DFT results

r2SCAN+rVV10 predicts that the reaction Si-O + H2S → Si-SH + H-O of one molecule with one Si-O bond in amorphous silicon oxycarbide with 9% C and no H (modelled as Si42C10O64) (at one 1.67 Å bond picked for a low transition state and for a low product, with the attacked Si bonded to 4 O, and the leaving O to 2 Si at an angle of 133° to the bond, with the molecule beside it, before it reacts) (remark: the glass is a bond-switching model) has a Si–O distance for the scissile bond (attacked to departing atom) of 1.67 Å, a Si(attacked)–S(molecule) distance of 4.29 Å, a d(S_molecule–H_transferred) of 1.34 Å and a leaving O–transferred H separation of 3.02 Å.

PBEsol ΔSCF on r2SCAN+rVV10 geometries predicts that a surface Cl atom (bonded to Si, and to Hf of the adsorbate; 0.9 Å below the adsorbate-free surface's top heavy atom) beside intact adsorbed Hf(NMe2)4 on Cl:Si0.5Ge0.5(100)-(2×1) with both atoms of every dimer singly Cl-terminated (surface coverage 0.82 nm⁻²) (remark: its lab check passed, but had no case like this; one random arrangement of the alloy; at best metastable, as a reacted form is lower) has a Cl 2p3/2 BE (vs. E_vac of the adsorbate-free surface, one-point calibration to experiment) of 204.26 eV.